Relaxed structures from a DFT study of S on Si's site at the perfect screw dislocation in Si (Fd-3m)

They can include metastable forms and reference structures, such as a clean host or a free molecule. Learned potentials proposed many of the starting structures, and made any amorphous part.

The defect in the dipole's cell (SSi575), relaxed in r2SCAN:
576
Lattice="20.3435 -18.8596 1.9249 19.8426 18.8596 -1.9245 0 0 15.3992" pbc="T T T"
Si 28.892 9.811 -0.955
Si 13.284 8.972 -0.697
Si 26.66 9.064 -0.737
Si 13.279 6.615 -0.631
Si 15.505 9.772 -0.552
Si 24.413 13.011 -0.574
Si 17.764 5.876 -0.464
Si 24.442 5.921 -0.537
Si 19.982 6.683 -0.454
Si 19.975 9.039 -0.494
Si 22.196 9.845 -0.536
Si 15.507 12.129 -0.515
Si 22.19 12.203 -0.482
Si 17.724 12.933 -0.44
Si 17.791 3.521 -0.326
Si 17.704 15.288 -0.304
Si 19.914 16.105 -0.284
Si 13.569 -0.454 0.045
Si 32.499 0.326 0.035
Si 15.734 0.362 -0.035
Si 39.054 0.386 0.015
Si 19.845 18.457 -0.037
Si 5.594 0.443 0.083
Si 24.648 -3.499 0.384
Si 13.504 -2.813 0.357
Si 5.485 2.788 0.359
Si 34.522 3.456 0.409
Si 26.874 -2.701 0.543
Si 28.814 0.571 0.5
Si 11.319 -3.703 0.643
Si 32.28 2.663 0.557
Si 7.717 3.512 0.607
Si 11.308 -6.023 0.719
Si 7.711 5.887 0.7
Si 29.155 -6.654 0.833
Si 30.016 6.667 0.85
Si 30.023 9.027 0.922
Si 9.056 -6.689 1.045
Si 9.926 6.656 1.045
Si 9.927 9.021 0.965
Si 31.371 -5.893 1.177
Si 27.75 3.674 1.245
Si 27.765 5.998 1.163
Si 12.163 9.764 1.185
Si 25.546 9.852 1.232
Si 31.373 -3.515 1.278
Si 12.203 2.678 1.346
Si 14.411 5.841 1.338
Si 25.545 12.216 1.299
Si 6.763 -2.664 1.38
Si 16.632 6.644 1.436
Si 23.324 6.706 1.398
Si 16.628 9.001 1.389
Si 23.319 9.064 1.37
Si 18.849 9.805 1.431
Si 14.389 12.905 1.403
Si 4.544 -3.485 1.503
Si 25.563 2.791 1.525
Si 14.425 3.484 1.485
Si 21.104 5.904 1.476
Si 18.842 12.16 1.478
Si 21.058 12.968 1.467
Si 33.608 -2.807 1.555
Si 10.284 -0.55 1.602
Si 18.914 2.735 1.631
Si 21.126 3.547 1.605
Si 21.03 15.322 1.611
Si 25.536 0.432 1.823
Si 33.562 -0.471 1.937
Si 16.781 -0.431 1.947
Si 23.358 -0.38 1.899
Si 2.193 0.417 1.911
Si 12.404 0.354 1.879
Si 18.988 0.384 1.891
Si 6.674 -0.339 2.03
Si 35.76 0.364 1.953
Si 19.155 -16.122 2.187
Si 21.367 -15.305 2.206
Si 21.282 -3.538 2.201
Si 16.833 -2.785 2.18
Si 23.494 -2.722 2.245
Si 21.348 -12.95 2.334
Si 19.091 -6.702 2.335
Si 21.311 -5.893 2.343
Si 14.621 -3.59 2.287
Si 35.664 2.706 2.285
Si 4.36 3.575 2.286
Si 16.879 -12.227 2.379
Si 23.567 -12.146 2.407
Si 16.874 -9.866 2.425
Si 23.568 -9.788 2.438
Si 19.097 -9.059 2.38
Si 14.633 -5.945 2.419
Si 14.652 -13.034 2.473
Si 25.794 -6.624 2.509
Si 10.155 -2.774 2.511
Si 12.415 -9.093 2.624
Si 25.788 -8.98 2.574
Si 12.418 -6.744 2.63
Si 28.047 -3.493 2.584
Si 31.143 3.497 2.597
Si 28.033 -5.861 2.7
Si 8.812 2.868 2.654
Si 31.15 5.86 2.709
Si 8.709 0.562 2.932
Si 28.893 9.829 2.901
Si 7.936 -5.867 3.036
Si 28.782 0.594 2.952
Si 11.059 5.849 3.039
Si 32.514 -6.743 3.106
Si 28.89 2.905 3.117
Si 26.655 6.728 3.142
Si 26.66 9.082 3.136
Si 7.947 -3.498 3.156
Si 30.256 -2.766 3.214
Si 11.061 3.483 3.179
Si 13.287 6.627 3.222
Si 13.284 8.985 3.155
Si 24.436 5.934 3.321
Si 15.508 9.776 3.3
Si 22.193 9.838 3.311
Si 15.505 12.132 3.339
Si 24.41 12.999 3.265
Si 24.447 3.579 3.446
Si 17.757 5.869 3.384
Si 19.977 6.677 3.392
Si 19.971 9.033 3.354
Si 22.188 12.196 3.366
Si 17.723 12.936 3.413
Si 34.726 -3.602 3.471
Si 3.396 -2.717 3.487
Si 15.563 2.7 3.47
Si 17.78 3.512 3.519
Si 36.935 -2.789 3.567
Si 22.238 2.77 3.552
Si 17.701 15.291 3.553
Si 19.91 16.106 3.573
Si 26.739 -0.34 3.742
Si 3.238 -0.378 3.827
Si 20.101 -0.403 3.842
Si 36.903 -0.438 3.827
Si 15.606 0.357 3.823
Si 22.29 0.419 3.806
Si 13.381 -0.459 3.927
Si 5.404 0.436 3.902
Si 32.513 0.364 3.919
Si 39.1 0.384 3.858
Si 19.84 18.455 3.852
Si 22.492 -16.093 4.105
Si 18.037 -15.342 4.149
Si 17.952 -3.57 4.12
Si 20.162 -2.754 4.095
Si 24.635 -3.487 4.234
Si 13.492 -2.803 4.206
Si 30.401 -0.559 4.166
Si 5.471 2.795 4.212
Si 18.01 -12.986 4.283
Si 24.687 -12.931 4.335
Si 20.23 -12.179 4.27
Si 20.223 -9.822 4.308
Si 22.445 -9.017 4.348
Si 15.757 -6.727 4.331
Si 22.439 -6.658 4.294
Si 17.975 -5.924 4.253
Si 34.526 3.491 4.268
Si 13.54 -12.241 4.444
Si 15.759 -9.084 4.366
Si 24.662 -5.849 4.389
Si 26.855 -2.668 4.359
Si 32.304 2.69 4.417
Si 26.91 -12.149 4.504
Si 13.54 -9.887 4.504
Si 26.912 -9.794 4.515
Si 11.26 -3.526 4.457
Si 7.656 3.684 4.494
Si 11.268 -5.901 4.555
Si 7.669 6.003 4.567
Si 29.15 -6.688 4.689
Si 30.015 6.662 4.698
Si 29.142 -9.046 4.761
Si 9.931 9.021 4.817
Si 30.02 9.023 4.768
Si 9.052 -6.667 4.902
Si 9.922 6.664 4.891
Si 31.403 -6.024 5.014
Si 27.785 5.928 5.029
Si 31.415 -3.703 5.08
Si 27.777 3.573 5.122
Si 12.167 9.755 5.054
Si 25.531 9.874 5.086
Si 6.773 -2.696 5.202
Si 12.214 2.65 5.226
Si 14.408 5.835 5.193
Si 16.628 8.997 5.24
Si 23.313 9.069 5.222
Si 25.532 12.227 5.155
Si 4.551 -3.503 5.342
Si 14.433 3.472 5.344
Si 21.096 5.908 5.327
Si 16.633 6.639 5.288
Si 23.313 6.713 5.251
Si 18.851 9.803 5.282
Si 18.846 12.161 5.328
Si 14.384 12.909 5.257
Si 21.065 12.97 5.317
Si 33.599 -2.816 5.393
Si 25.564 2.794 5.374
Si 8.688 0.533 5.455
Si 18.905 2.737 5.478
Si 21.115 3.553 5.456
Si 21.041 15.327 5.46
Si 33.663 -0.461 5.747
Si 6.569 -0.371 5.736
Si 23.427 -0.371 5.747
Si 18.969 0.385 5.718
Si 25.636 0.445 5.656
Si 16.779 -0.434 5.75
Si 2.2 0.414 5.818
Si 35.828 0.357 5.797
Si 12.302 0.324 5.875
Si 19.167 -16.125 6.037
Si 16.826 -2.784 6.021
Si 21.378 -15.314 6.054
Si 14.616 -3.594 6.132
Si 21.284 -3.531 6.054
Si 23.497 -2.714 6.101
Si 35.675 2.699 6.124
Si 4.356 3.573 6.144
Si 21.354 -12.958 6.184
Si 16.886 -12.211 6.232
Si 19.101 -9.05 6.233
Si 19.093 -6.694 6.189
Si 21.312 -5.887 6.196
Si 14.664 -13.012 6.333
Si 23.573 -12.155 6.258
Si 16.88 -9.854 6.278
Si 23.565 -9.799 6.287
Si 14.634 -5.948 6.26
Si 12.409 -9.087 6.448
Si 25.792 -9.017 6.418
Si 12.411 -6.73 6.433
Si 25.785 -6.656 6.352
Si 28.003 -3.51 6.396
Si 8.82 2.756 6.362
Si 31.118 3.486 6.445
Si 28.009 -5.875 6.539
Si 10.165 -2.882 6.505
Si 31.136 5.854 6.56
Si 30.353 -0.586 6.658
Si 28.891 9.818 6.749
Si 10.268 -0.577 6.781
Si 7.919 -5.862 6.896
Si 30.25 -2.897 6.911
Si 11.042 5.848 6.885
Si 32.517 -6.761 6.986
Si 7.918 -3.497 7.035
Si 28.889 2.794 7.024
Si 11.029 3.48 7.004
Si 26.644 6.742 6.963
Si 13.282 8.974 7.014
Si 26.653 9.086 6.97
Si 13.278 6.616 7.075
Si 15.505 9.771 7.15
Si 24.414 13.007 7.129
Si 17.765 5.875 7.238
Si 24.433 5.934 7.165
Si 19.983 6.682 7.249
Si 19.975 9.038 7.209
Si 22.197 9.844 7.166
Si 15.504 12.129 7.186
Si 22.191 12.202 7.22
Si 34.71 -3.595 7.318
Si 3.415 -2.721 7.331
Si 15.582 2.706 7.33
Si 24.442 3.581 7.293
Si 17.722 12.932 7.262
Si 36.92 -2.788 7.421
Si 22.232 2.77 7.397
Si 17.793 3.521 7.377
Si 17.699 15.288 7.397
Si 19.909 16.105 7.418
Si 32.375 0.308 7.609
Si 22.269 0.417 7.627
Si 13.573 -0.452 7.747
Si 3.37 -0.377 7.692
Si 20.07 -0.402 7.678
Si 26.626 -0.375 7.668
Si 36.867 -0.441 7.71
Si 15.739 0.364 7.667
Si 39.055 0.383 7.725
Si 19.836 18.456 7.676
Si 5.595 0.442 7.787
Si 20.154 -2.753 7.944
Si 28.729 0.578 7.855
Si 22.488 -16.092 7.969
Si 18.041 -15.34 7.995
Si 17.944 -3.564 7.969
Si 18.014 -12.986 8.13
Si 20.232 -12.18 8.116
Si 22.437 -6.664 8.144
Si 17.968 -5.921 8.104
Si 24.635 -3.505 8.079
Si 13.506 -2.811 8.058
Si 5.485 2.787 8.062
Si 34.515 3.465 8.1
Si 24.688 -12.931 8.196
Si 20.224 -9.825 8.156
Si 15.754 -9.081 8.218
Si 22.444 -9.02 8.196
Si 15.748 -6.724 8.183
Si 24.658 -5.864 8.235
Si 26.851 -2.696 8.217
Si 32.295 2.64 8.223
Si 13.525 -12.228 8.294
Si 11.321 -3.701 8.344
Si 7.717 3.512 8.309
Si 26.903 -12.132 8.403
Si 13.526 -9.864 8.352
Si 26.907 -9.783 8.392
Si 11.309 -6.02 8.42
Si 7.711 5.887 8.403
Si 29.143 -6.682 8.53
Si 29.142 -9.041 8.611
Si 30.014 6.668 8.551
Si 30.023 9.027 8.623
Si 9.057 -6.683 8.746
Si 9.926 6.658 8.749
Si 9.925 9.023 8.669
Si 31.374 -5.953 8.852
Si 31.366 -3.607 8.908
Si 27.751 3.684 8.93
Si 27.761 6.002 8.864
Si 12.157 9.778 8.898
Si 25.547 9.85 8.946
Si 12.204 2.679 9.048
Si 14.41 5.846 9.044
Si 25.547 12.214 9.007
Si 6.764 -2.665 9.082
Si 16.633 6.645 9.138
Si 23.324 6.708 9.106
Si 16.627 9.002 9.091
Si 23.319 9.065 9.075
Si 18.848 9.805 9.133
Si 14.379 12.914 9.098
Si 4.546 -3.489 9.206
Si 33.567 -2.808 9.234
Si 25.564 2.795 9.213
Si 14.425 3.487 9.19
Si 21.105 5.903 9.182
Si 18.84 12.16 9.179
Si 21.058 12.967 9.169
Si 10.287 -0.549 9.303
Si 18.917 2.735 9.336
Si 21.129 3.547 9.314
Si 21.029 15.321 9.311
Si 25.489 0.44 9.52
Si 33.436 -0.464 9.572
Si 23.329 -0.379 9.6
Si 35.67 0.344 9.633
Si 2.187 0.416 9.619
Si 12.406 0.355 9.581
Si 18.99 0.385 9.604
Si 16.784 -0.431 9.653
Si 6.677 -0.339 9.732
Si 19.154 -16.125 9.892
Si 21.365 -15.308 9.909
Si 21.281 -3.538 9.901
Si 16.834 -2.784 9.883
Si 23.49 -2.719 9.943
Si 21.346 -12.953 10.036
Si 19.091 -6.701 10.036
Si 21.31 -5.892 10.045
Si 14.622 -3.589 9.989
Si 35.642 2.691 9.976
Si 4.359 3.578 9.989
Si 16.879 -12.223 10.078
Si 23.564 -12.149 10.109
Si 16.876 -9.864 10.125
Si 23.564 -9.793 10.138
Si 19.098 -9.058 10.081
Si 14.634 -5.944 10.12
Si 14.656 -13.03 10.169
Si 25.788 -6.635 10.204
Si 28.03 -3.512 10.241
Si 10.156 -2.773 10.212
Si 12.415 -9.092 10.325
Si 25.783 -8.987 10.273
Si 12.419 -6.743 10.331
Si 28.812 0.536 10.303
Si 31.147 3.474 10.26
Si 28.019 -5.868 10.388
Si 8.813 2.869 10.355
Si 31.152 5.838 10.397
Si 8.711 0.563 10.632
Si 28.895 9.823 10.604
Si 7.937 -5.867 10.739
Si 28.91 2.819 10.745
Si 11.059 5.853 10.741
Si 32.5 -6.725 10.818
Si 30.246 -2.795 10.777
Si 26.667 9.064 10.847
Si 7.948 -3.498 10.857
Si 11.061 3.485 10.881
Si 13.284 6.637 10.927
Si 26.669 6.702 10.858
Si 13.278 9 10.863
Si 24.443 5.926 11.026
Si 15.505 9.782 10.999
Si 22.193 9.838 11.014
Si 15.499 12.139 11.034
Si 24.41 12.999 10.969
Si 34.706 -3.591 11.15
Si 24.464 3.572 11.146
Si 17.757 5.868 11.085
Si 19.977 6.676 11.095
Si 19.972 9.033 11.056
Si 22.188 12.195 11.067
Si 17.718 12.94 11.111
Si 3.395 -2.718 11.187
Si 15.565 2.698 11.171
Si 17.781 3.512 11.222
Si 17.692 15.296 11.246
Si 36.917 -2.785 11.261
Si 22.253 2.765 11.258
Si 19.904 16.108 11.27
Si 26.817 -0.322 11.35
Si 3.24 -0.378 11.528
Si 36.838 -0.434 11.514
Si 15.607 0.356 11.527
Si 22.308 0.415 11.527
Si 19.828 18.458 11.539
Si 13.381 -0.46 11.629
Si 20.114 -0.402 11.557
Si 32.347 0.29 11.593
Si 5.406 0.438 11.602
Si 39.055 0.383 11.557
Si 30.208 -0.661 11.651
Si 22.492 -16.093 11.808
Si 18.018 -15.351 11.848
Si 17.956 -3.57 11.822
Si 20.167 -2.754 11.798
Si 24.66 -3.475 11.921
Si 13.492 -2.805 11.907
Si 5.473 2.797 11.912
Si 18.003 -12.993 11.982
Si 24.689 -12.927 12.036
Si 20.225 -12.181 11.97
Si 20.223 -9.822 12.009
Si 22.447 -9.013 12.048
Si 15.758 -6.728 12.032
Si 22.447 -6.653 11.994
Si 17.976 -5.925 11.955
Si 26.879 -2.635 12.022
Si 34.491 3.462 11.96
Si 13.536 -12.246 12.139
Si 15.758 -9.086 12.066
Si 24.671 -5.838 12.085
Si 32.267 2.634 12.093
Si 26.912 -12.142 12.206
Si 13.54 -9.893 12.203
Si 26.915 -9.785 12.215
Si 11.26 -3.528 12.158
Si 7.658 3.688 12.194
Si 11.268 -5.903 12.256
Si 7.671 6.008 12.267
Si 29.152 -6.663 12.384
Si 30.023 6.639 12.391
Si 29.144 -9.026 12.463
Si 9.931 9.034 12.516
Si 30.022 9.005 12.467
Si 9.053 -6.671 12.605
Si 9.923 6.674 12.591
Si 31.388 -5.955 12.729
Si 31.389 -3.603 12.73
Si 27.816 5.849 12.73
Si 27.832 3.459 12.813
Si 12.158 9.789 12.76
Si 25.534 9.869 12.787
Si 6.773 -2.696 12.902
Si 12.213 2.649 12.924
Si 14.409 5.833 12.89
Si 16.627 9 12.937
Si 23.315 9.064 12.924
Si 25.533 12.223 12.856
Si 4.551 -3.503 13.042
Si 14.432 3.47 13.042
Si 21.099 5.905 13.028
Si 16.631 6.641 12.987
Si 23.317 6.706 12.952
Si 18.849 9.806 12.98
Si 18.844 12.163 13.024
Si 14.385 12.915 12.958
Si 21.064 12.972 13.015
Si 33.593 -2.817 13.088
Si 25.593 2.773 13.071
Si 8.69 0.533 13.153
Si 18.91 2.735 13.179
Si 21.122 3.55 13.156
Si 21.039 15.329 13.155
Si 25.748 0.43 13.326
Si 33.57 -0.469 13.42
Si 6.571 -0.371 13.435
Si 18.973 0.383 13.424
Si 16.783 -0.436 13.453
Si 23.503 -0.372 13.451
Si 2.193 0.417 13.511
Si 35.758 0.353 13.5
Si 12.3 0.323 13.574
Si 19.156 -16.125 13.734
Si 16.827 -2.787 13.722
Si 21.372 -15.312 13.753
Si 14.617 -3.596 13.833
Si 21.299 -3.529 13.754
Si 23.52 -2.715 13.794
Si 35.658 2.695 13.817
Si 4.357 3.578 13.841
Si 21.355 -12.954 13.883
Si 16.874 -12.223 13.93
Si 19.098 -9.054 13.933
Si 19.096 -6.696 13.889
Si 21.317 -5.885 13.895
Si 14.65 -13.034 14.027
Si 23.576 -12.145 13.958
Si 16.876 -9.863 13.977
Si 23.576 -9.784 13.987
Si 25.809 -6.619 14.05
Si 14.633 -5.951 13.96
Si 12.408 -9.095 14.147
Si 25.807 -8.99 14.116
Si 12.41 -6.737 14.133
Si 28.018 -3.422 14.079
Si 8.821 2.756 14.06
Si 31.133 3.467 14.139
Si 28.044 -5.816 14.24
Si 10.164 -2.883 14.204
Si 31.138 5.841 14.262
Si 10.266 -0.578 14.48
Si 7.919 -5.864 14.595
Si 30.275 -2.827 14.642
Si 11.042 5.849 14.581
Si 26.659 6.711 14.647
Si 32.503 -6.712 14.693
Si 7.917 -3.498 14.735
Si 11.03 3.48 14.701
Si 28.942 2.732 14.79
S 30.467 -0.531 14.902
Si 34.713 -3.592 15.013
Si 3.413 -2.718 15.028
Si 15.581 2.703 15.026
Si 24.457 3.565 14.987
Si 36.922 -2.786 15.12
Si 22.243 2.764 15.094
Si 22.306 0.411 15.318
Si 3.369 -0.375 15.384
Si 20.093 -0.403 15.375
Si 26.736 -0.383 15.393
Si 36.863 -0.437 15.39
Si 20.161 -2.754 15.64
Si 22.488 -16.089 15.665
Si 18.03 -15.344 15.693
Si 17.947 -3.565 15.667
Si 18.009 -12.99 15.828
Si 20.229 -12.181 15.815
Si 22.444 -6.66 15.843
Si 17.968 -5.922 15.803
Si 24.692 -12.925 15.894
Si 20.225 -9.824 15.855
Si 15.752 -9.086 15.916
Si 22.447 -9.017 15.895
Si 15.748 -6.727 15.882
Si 24.668 -5.856 15.935
Si 13.525 -12.239 15.993
Si 26.907 -12.122 16.101
Si 13.525 -9.872 16.052
Si 26.914 -9.768 16.091
Si 29.149 -9.022 16.311
